DFT results

Crystal; Symmetry; Theory; Result
Zn2TeS; Cm; r²SCAN; "hydrostatic pressure coefficient of the energy gap 58.1 meV/GPa; computed volume deformation potential of the band gap aV -3.56 eV; computed aV (lowest direct gap) -3.56 eV; bulk modulus 61.3 GPa"
monoclinic SrCu₃Ge₂; C2/m; r²SCAN; "Sr-site Vzz -1.55 ×10²¹ V/m²; asymmetry parameter of the electric field gradient at Sr 0.35; Sr NQCC (absolute value) 11.4 MHz; position of the highest-frequency peak in the strontium NQR spectrum 1.89 MHz"
orthorhombic Sc₆MnIr₅; Cmmm; r²SCAN; "Sc 3d electron count per atom (filled states) 1.9; mean energy of the filled scandium 3d states measured from the Fermi level -2.88 eV; Mn 3d electron count per atom (filled states) 5.5; mean energy of the filled manganese 3d states measured from the Fermi level -3.74 eV; Ir 5d electron count per atom (filled states) 8.1; mean energy of the filled iridium 5d states measured from the Fermi level -3.14 eV"
C10H12Cu2N10O2; P21/c; r2SCAN+rVV10; elastic stiffness C46 -4.3 GPa
monoclinic C₁₆H₁₄BrNO₂; P2₁; r2SCAN+rVV10; "average Bader volume of C 9.7 Å³; average Bader volume of H 6.5 Å³; average Bader volume of O 16.9 Å³; average Bader volume of N 16.0 Å³; average Bader volume of Br 37.4 Å³"
monoclinic Ba₂AuP₃; P2₁/c; r2SCAN+rVV10; average volume per atom 25.6 Å³/atom
monoclinic Dy₄B₄O₁₁F₂; C2/c; r²SCAN; "effective mass of conduction electrons along a direction inclined 3° to the reciprocal lattice vector a* 1.6 mₑ; electron m* (∥ b) 2.2 mₑ; effective mass of electrons at an angle of 3° to the crystallographic c axis 9.7 mₑ"
ZrVSi; I4/mmm; r²SCAN; "average Bader volume of Zr 15.1 Å³; average Bader volume of V 12.6 Å³; average Bader volume of Si 21.7 Å³"
rhombohedral Sc₈CO₄N₃; R3̄m; r²SCAN; formation energy -2.63 eV per atom
hexagonal ZrRu₃B₂; P6/mmm; r²SCAN; "real relative permittivity (n² − k²) at 633 nm 8.2; Im(ε) at 633 nm 16"
C12H8O4N2; P-1; r2SCAN + SOC; r²SCAN energy gap with spin-orbit interaction 2.55 eV
tetragonal CaPdPtIn₂; P4/nmm; r²SCAN; "elastic stiffness C11 90.8 GPa; elastic stiffness C12 78.1 GPa; elastic stiffness C13 82.8 GPa; elastic stiffness C33 139 GPa; elastic stiffness C44 21.9 GPa; elastic stiffness C66 31.6 GPa"